Simulation summary

Fe$_{3}$O$_{4}$ in C2/m, No. 12, element: Fe by PBEsol+U+V (U and V by linear response) -> largest magnetic moment on any atom calculated with PBEsol+U+V 3.89 Bohr magnetons
Fe$_{4}$(OH)$_{3}$Br$_{5}$ in P1, No. 1, element: Fe by PBEsol+U+V (U and V by linear response) -> largest magnetic moment on any atom calculated with PBEsol+U+V 3.42 Bohr magnetons
CrVO(PO$_{4}$) in C2/c, No. 15, element: Cr by PBEsol+U+V (U and V by linear response) -> largest magnetic moment on any atom calculated with PBEsol+U+V 2.46 Bohr magnetons
tetragonal spinel CuCr$_{2}$O$_{4}$, element: Cu by PBEsol+U+V (U and V by linear response) -> largest magnetic moment on any atom calculated with PBEsol+U+V 2.49 Bohr magnetons
mixed-valence perovskite CsAuCl$_{3}$, element: Au by PBEsol+U+V (U and V by linear response) -> largest magnetic moment on any atom calculated with PBEsol+U+V 0.00 Bohr magnetons
La$_{2}$ZnNiO$_{5}$ in Ima2, No. 46, element: Ni by PBEsol+U+V (U and V by linear response) -> largest magnetic moment on any atom calculated with PBEsol+U+V 1.64 Bohr magnetons
β-Cr$_{2}$P$_{2}$O$_{7}$ by PBEsol+U+V (U and V by linear response) -> largest magnetic moment on any atom calculated with PBEsol+U+V 3.14 Bohr magnetons
Ag$_{2}$TiF$_{7}$ in P2$_{1}$, No. 4, element: Ag by PBEsol+U+V (U and V by linear response) -> largest magnetic moment on any atom calculated with PBEsol+U+V 0.54 Bohr magnetons
FeNbCl6 in C2, element: Nb by PBEsol+U+V (U and V by linear response) -> largest magnetic moment on any atom calculated with PBEsol+U+V 3.57 Bohr magnetons
gamma-MnO(OH) in P2$_{1}$/c, No. 14 by PBEsol+U+V (U and V by linear response) -> largest magnetic moment on any atom calculated with PBEsol+U+V 3.38 Bohr magnetons
MnPdF$_{4}$ in Pmn2$_{1}$, No. 31, element: Pd by PBEsol+U+V (U and V by linear response) -> largest magnetic moment on any atom calculated with PBEsol+U+V 4.19 Bohr magnetons
Co$_{2}$(PO$_{4}$)F in I4$_{1}$/amd, No. 141, element: Co by PBEsol+U+V (U and V by linear response) -> largest magnetic moment on any atom calculated with PBEsol+U+V 2.63 Bohr magnetons
betaII-Li$_{2}$MnSiO$_{4}$, element: Mn by PBEsol+U+V (U and V by linear response) -> largest magnetic moment on any atom calculated with PBEsol+U+V 4.09 Bohr magnetons
MnSO$_{3}$F$_{2}$ in Cc, No. 9 by PBEsol+U+V (U and V by linear response) -> largest magnetic moment on any atom calculated with PBEsol+U+V 4.08 Bohr magnetons
Rb$_{3}$Mn$_{2}$Pd$_{2}$F$_{12}$ in Cm, No. 8, element: Pd by PBEsol+U+V (U and V by linear response) -> largest magnetic moment on any atom calculated with PBEsol+U+V 4.15 Bohr magnetons
scheelite-type CaMoO$_{4}$, element: Mo by PBEsol+U+V (U and V by linear response) -> largest magnetic moment on any atom calculated with PBEsol+U+V 0.00 Bohr magnetons
Co$_{2}$O$_{3}$ in C2/m, No. 12, element: Co by PBEsol+U+V (U and V by linear response) -> largest magnetic moment on any atom calculated with PBEsol+U+V 2.70 Bohr magnetons
Rb$_{2}$MnPdCl$_{6}$ in P4/mmm, No. 123, element: Pd by PBEsol+U+V (U and V by linear response) -> largest magnetic moment on any atom calculated with PBEsol+U+V 4.41 Bohr magnetons
LiMnFe$_{2}$O$_{4}$ in P-1, No. 2, element: Fe by PBEsol+U+V (U and V by linear response) -> largest magnetic moment on any atom calculated with PBEsol+U+V 4.19 Bohr magnetons
Rb$_{2}$NaCoF$_{6}$ in Fm-3m, No. 225 by PBEsol+U+V (U and V by linear response) -> largest magnetic moment on any atom calculated with PBEsol+U+V 3.04 Bohr magnetons
LiNi$_{2}$CrO$_{4}$ in P-1, No. 2, element: Ni by PBEsol+U+V (U and V by linear response) -> largest magnetic moment on any atom calculated with PBEsol+U+V 2.58 Bohr magnetons